Calculated properties

dissociative electron attachment to gas-phase LuI3 yielding I⁻ and LuI2 by r2SCAN-D4//ωB97X-D3(BJ) (remark: not checked against measurements) -> thermochemical threshold Eth(0 K) 0.84 eV
SiFCH3 adsorbed on the Ni/Si-terminated NiSi(111) surface by RPBE//rev-vdW-DF2 (remark: the same calculation in rev-vdW-DF2 missed its lab check) -> formation energy w.r.t. CH4(g) + SiH4(g) + HF(g) + H2(g) -1.18 eV
shorted Hf0.5Zr0.5O2-based FeCAP (Pca21 phase, (111) orientation) with VN(111) electrodes terminated by vanadium, 6 cation planes thick, ordered alloy, rock-salt VN strained to fit the film, abrupt single-domain model, polarization counted from cubic fluorite, planes counted from the interface that the polarization points away from by r2SCAN+rVV10 (remark: not checked against measurements; the electrode is strained by up to 6.9%; an electrode reconstructed) -> out-of-plane polar cation–anion displacement in cation layer 1 0.22 angstrom, out-of-plane polar cation–anion displacement in cation layer 2 0.17 angstrom, out-of-plane polar cation–anion displacement in cation layer 3 0.17 angstrom, out-of-plane polar cation–anion displacement in cation layer 4 0.17 angstrom, out-of-plane polar cation–anion displacement in cation layer 5 0.17 angstrom, out-of-plane polar cation–anion displacement in cation layer 6 -0.05 angstrom
Ta_6 cluster on the clean Ti-terminated TiN(111) surface, most stable structure located, not reacted with the substrate by RPBE (remark: the same calculation in r2SCAN+rVV10 missed its lab check; a larger cell may hold a lower, longer shape; the program warned about an electronic state; the slab's magnetism may be an artefact) -> −E_form per atom of the adsorbed cluster, relative to isolated adatoms (positive = stable) 1.13 eV, E_detach (one atom to an isolated adatom) 1.73 eV
indium gallium zinc oxide (No. 10), Se(O) center, ordered cation arrangement, at the O site with 1 Ga and 3 In nearest neighbours, mean distance 2.15 Å, net magnetization 1 μB in charge state +3 and 0 μB in charge state +2, metastable structure in charge state +2 by HISS + one-dimensional multiphonon theory with HSE06 coupling (remark: it has rearranged away from the named sites; one charge is never the lowest (negative U); an unsure charge correction; one vibration describes it poorly; the repulsion is overstated; depends on where the coupling is taken; such values missed their lab check badly, and real capture can be far faster) -> hole trapping cross-section at 300 K, direct multiphonon mechanism, trap charge +2 before capture 8e-23 cm²
amorphous SiO2 with 4.1 OH/nm², reaction [C2H3O2]* + MoOCl4 → Cl* + [C2H3O2]MoOCl3 at a full inhibitor layer of acetic acid (bound by AcOH + OH* → C2H3O2* + H2O; 3.4 per nm²), supercell area 1.45 nm², p_gas = 10 Pa by transition-state theory on optB88-vdW//r2SCAN+rVV10 (remark: not checked against measurements; an unconfirmed saddle; one patch of a glass that a learned potential made; the slab has a lower form; with estimated vibrations) -> Arrhenius parameter Ea for the rate constant from the adsorbed state at 400 °C 1.74 eV, log10 of the surface reaction rate constant relative to the adsorbed state, k in s⁻¹, T = 400 °C 0.2, log10 of the rate constant of the reverse reaction in s⁻¹ at 400 °C 4.5, log10 of the probability of reaction per gas-surface collision at 400 °C -9.3
CF4 on amorphous HfO2 with 6.7 OH/nm², molecular adsorption, coverage 0.84 nm⁻² by HSE06-D3//r2SCAN+rVV10 (remark: not checked against measurements; one small patch, and a learned potential made the glass) -> adsorption energy, defined as E(adsorbate/surface) − E(surface) − E(free adsorbate) -0.28 eV
reaction in water in which peracetic acid oxidizes the Si–Si bond of SiH(SiH3)(OH)–SiH3 (a molecular model of silicon), microsolvated by 3 additional H2O, c(etchant) = 1 mol/L, oxidation in multiple steps by LC-ωPBE-D3(BJ)/SMD//B3LYP-D4 (remark: this method missed its lab check; the change with temperature is unreliable) -> log10 of the Eyring rate constant per bond (s⁻¹) at 80 °C and 1 M etchant -3.9
clean W(110), reaction Hf(OiPr)4 → Hf(OiPr)3* + OiPr* (Hf(OiPr)4 = tetraisopropoxohafnium) at a full inhibitor layer of butanethiol (bound by BuSH → C4H9* + S* + ½ H2; 2.7 per nm²), supercell area 1.48 nm², p_gas = 10 Pa by transition-state theory on optB88-vdW//r2SCAN+rVV10 (remark: not checked against measurements; an unconfirmed saddle; the inhibitors move aside, over an unknown barrier; with estimated vibrations) -> log10 of the rate constant of the reverse reaction in s⁻¹ at 250 °C 3.0
polar orthorhombic Hf0.5Zr0.5O2 containing Ge on 6.25% of cation sites and uncompensated V_O on 3.12% of O sites, unstressed, a single quasi-random Hf15Zr15Ge2O62 supercell, uniform P reversal in which polar and spacer layers trade places by DFT-LDA (remark: not checked against measurements) -> ferroelectric switching barrier 52.2 meV per formula unit, relative energy of the reversed state (initial state = 0, dopants not redistributed) 39.2 meV per formula unit, spontaneous polarization Ps (half the switched charge along c) 47.4 μC/cm2
elementary step H2O* → OH* + H* on Si-terminated MoSi2(10-11) (hexagonal phase) by harmonic transition-state theory on optB88-vdW//rev-vdW-DF2 (remark: the same calculation in rev-vdW-DF2 missed its lab check on barriers) -> log10 of the forward rate constant in s⁻¹ at 200 °C 9.8, log10 of the forward rate constant in s⁻¹ at 300 °C 10.2, log10 of the forward rate constant in s⁻¹ at 400 °C 10.5, log10 of the backward rate constant in site⁻¹ s⁻¹ at 300 °C and unit coverages -0.9, log10 of the probability of reaction per surface impingement from the gas at 300 °C -2.5
Ru(0001) with 1 ML of H in fcc hollow sites, reaction HfCp(NMe2)3 → C11H22HfN3* + H* (by C-H scission; HfCp(NMe2)3 = (cyclopentadienyl)tris(dimethylamido)hafnium), supercell area 1.01 nm², p_gas = 10 Pa by transition-state theory on rev-vdW-DF2//r2SCAN+rVV10 (remark: this method missed its lab check on sticking probabilities; a lower, reacted state exists; another reaction may be faster; assumes that the H is carried off) -> common logarithm of the net per-site reaction rate in s⁻¹ at 150 °C, competition from other reactions ignored -5.7, common logarithm of the net per-site reaction rate in s⁻¹ at 250 °C, competition from other reactions ignored -5.1, common logarithm of the net per-site reaction rate in s⁻¹ at 350 °C, competition from other reactions ignored -4.5, common logarithm of the net per-site reaction rate in s⁻¹ at 450 °C, competition from other reactions ignored -4.2
Li-Zr co-doped wurtzite GaN with 2.08% Li and 4.17% Zr on the cation sites, 0 GPa, Ga45Zr2LiN48 quasirandom supercell, single configuration by r2SCAN+rVV10 -> crystallographic density 6.030 g cm⁻³, effective polar phonon frequency for E ⊥ c 547 cm^-1, effective polar phonon frequency for E ∥ c 512 cm^-1
Ca-Ti co-doped wurtzite GaN with 16.7% Ca and 16.7% Ti on the cation sites, (0001) thin film under +2% biaxial strain, one quasirandom Ga32Ca8Ti8N48 supercell, monodomain state by r²SCAN (remark: not checked against measurements) -> piezoelectric constant e33 1.41 C m⁻², piezoelectric constant e31 -0.22 C m⁻², piezoelectric constant e15 -0.12 C m⁻², e31,f -0.87 C m⁻²
dissociative electron attachment to gas-phase Co(CO)3(NO) producing Co(CO)2(NO)⁻ and CO by ωB97M-V//ωB97X-D3(BJ) (remark: not checked against measurements; spin-contaminated) -> thermochemical threshold Eth(0 K) -0.36 eV
amorphous phase of In-Ga-Zn-O with 5:1:6 cation stoichiometry, O atom (neighbours Ga at 1.83 Å (which has 4 O), Zn at 2.05 Å (4 O), Zn at 2.08 Å (5 O), In at 2.25 Å (6 O)), pristine, quenched model 2, 1 eV broadening, energies calibrated against the measured ZnO peak by r2SCAN with half a core hole (remark: not checked against measurements; a learned potential made the glass) -> oxygen K-edge photoabsorption cross section at peak 1 of 2 1.09 Mb, O K-edge XANES peak height (absolute cross section, 2nd of 2 peaks) 1.30 Mb
Al(dmap)(CH3) adsorbed on Ni(111), dmap: 1-dimethylamino-2-propoxide by RPBE//rev-vdW-DF2 (remark: the same calculation in rev-vdW-DF2 missed its lab check) -> energy of formation from Al(s), CH4(g), H2O(g), NH3(g) and H2(g) 4.79 eV
displacement of H2O from [ZnCl3(H2O)]⁻ by Cl⁻ to form [ZnCl4]²⁻ in water by r2SCAN-D4/SMD//B3LYP-D4 with no outer waters (remark: the same calculation in ωB97M-V/SMD missed its lab check; the method's mean absolute error on like measurements is 8.8 log units) -> log10 K_assoc at T = 25 °C 5.2
Mo(C2H5)F4 + H → MoF4 + C2H6 reaction with all species adsorbed on Mo(110) by rev-vdW-DF2 (remark: this method puts whole depositions too far uphill) -> reaction energy at infinite separation of the adsorbed species 0.01 eV
formation of SiF(OCH3)(OSiH3)2 and SiH3(OH) from Si(OCH3)(OSiH3)3 and HF in aqueous solution, un-ionized molecules at 1 M in pure water, without explicit solvation by ωB97M-V/SMD//B3LYP-D4 (remark: checked against only a few measurements; the continuum hydrates HF too weakly) -> ΔG at 25 °C -27.8 kJ/mol, Eel(products) − Eel(reactants) -19.4 kJ/mol
gas-phase reaction W(CH3)6 → W(CH2)(CH3)4 + CH4 by optB88-vdW//PBE0-D3(BJ) (remark: the same calculation in ωB97M-V missed its lab check on main-group barriers) -> activation enthalpy at 298 K (one step) 130.6 kJ/mol
gaseous RuFCl3⁺, doublet, cation of: trichlorofluororuthenium by ωB97X-D3(BJ) -> d(Ru–F) 1.766 angstrom, center-to-ligand d_min(Ru–Cl) 2.105 angstrom, longest Ru–Cl distance from the central atom to a ligand 2.117 angstrom, smallest angle between two Ru–Cl bonds at the same Ru atom 101 deg, largest Cl–Ru–Cl bond angle 105 deg, min ∠Cl-Ru-F 110 deg
gas-phase dissociative electron attachment e⁻ + Mo(O)EtCl → MoOCl + C2H5⁻ by B2GP-PLYP-D3(BJ)//ωB97X-D3(BJ) (remark: not checked against measurements; a ground state's spin is unsure) -> thermochemical threshold Eth(0 K) 3.07 eV
a regular Si-Si bond near the interface of SiO2 on relaxed Si0.25Ge0.75(001), 0.7 Å into the Si0.25Ge0.75 from interface 2, total charge +1, reaction: Si-H-Si → Si-Si + H on a nearby anion by HSE06 + transition-state theory with a kT/h prefactor (remark: one path at one site in one model; not checked against measurements) -> log10 of the zero-point-energy-corrected forward reaction frequency in Hz (s⁻¹) at 125 °C -9.5, log10 of the zero-point-energy-corrected forward reaction frequency in Hz (s⁻¹) at 400 °C -0.1
polar orthorhombic (Pca21) ZrO2 with Ga on 6.25% of the cation sites and compensating vacancies on 1.56% of the O sites, (001) film at -3% biaxial strain, one quasi-random Zr30Ga2O63 cell, single domain, axis 1 the long one and 3 along the polarization as counted from fluorite by r2SCAN+rVV10 (remark: not checked against measurements) -> elastic constant C44 76 GPa, elastic constant C55 79 GPa, elastic constant C66 128 GPa
O-vacancy defect in a-In-Ga-Zn-O of metal composition In:Ga:Zn = 2:1:1 (atomic), independent structural model 8 with 171 atoms by DD-PBE0 + transition-state theory with r2SCAN prefactors (remark: a learned potential made the glass; not checked against measurements) -> log D (base 10, D in cm²/s) for the +2 charge state at 100 °C -23.4, log D (base 10, D in cm²/s) for the +2 charge state at 200 °C -18.9, log D (base 10, D in cm²/s) for the +2 charge state at 300 °C -16.0, log D (base 10, D in cm²/s) for the +2 charge state at 400 °C -14.0
a 6-atom Ag cluster on bare TiC(100), unreacted with the surface by RPBE (remark: the same calculation in r2SCAN+rVV10 missed its lab check) -> energy of the heaped or upright form less the flat-lying form -0.47 eV
otherwise hydrogen-terminated Si(111) surface, band of the Si-Ge stretch of GeH3 bonded to Si (mixed with the motion of the slab's own bonds; one mode per cell) at the reacting site after the step GeH4(g) → GeH3* + H* (at two neighbouring top atoms (bare Si and bare Si)), lateral cell size 1.2 nm² by GGA-PBEsol (remark: the product may have lower forms; less sure, as it couples to atoms that were held) -> vibrational frequency in the harmonic approximation 395 cm^-1
sinoite (disilicon dinitride oxide), N(O)–O(N) center, charge 0, C1 symmetry, atom: the defect's N, with 2 Si as neighbours by r²SCAN -> bond angle θ(Si-N-Si) 144 deg
a parallel bilayer of GaSe-type AlS on H-MoTe2 sliding from AbA BccB to AbA CaaC stacking, sites lettered from the bottom, anions in capitals, strained to a common lattice by r2SCAN+rVV10 (remark: not checked against measurements) -> sliding barrier (out of AbA BccB stacking) 16.60 meV per unit cell, sliding barrier per area (out of AbA BccB stacking) 1.524 meV/Å², sliding barrier (out of AbA CaaC stacking) 8.73 meV per unit cell, peak interlayer shear stress (out of AbA BccB stacking) 343 MPa
Ge(111), with one H on each top Ge atom, band of the symmetric Hf-Cl stretch of Cl bonded to Hf (one mode per cell) at the reacting site after the step Ge-H* + HfCl4 → Ge-HfCl3* + HCl, 1.2 nm² cell by rev-vdW-DF2 (remark: not checked against measurements; the product may have lower forms) -> surface-normal component of the infrared intensity per cell 12 km/mol
gaseous Ru(OAc), name: (acetato)ruthenium by binary-encounter-Bethe (BEB) theory on Hartree-Fock orbitals with an ωB97M-V threshold (remark: not checked against measurements; Hartree-Fock's electronic state may differ from DFT's) -> Maxwellian EII rate coefficient at kT_e = 2 eV 4.8e-16 m³/s, Maxwellian EII rate coefficient at kT_e = 3 eV 3.2e-15 m³/s, Maxwellian EII rate coefficient at kT_e = 5 eV 1.9e-14 m³/s, Maxwellian EII rate coefficient at kT_e = 10 eV 9.1e-14 m³/s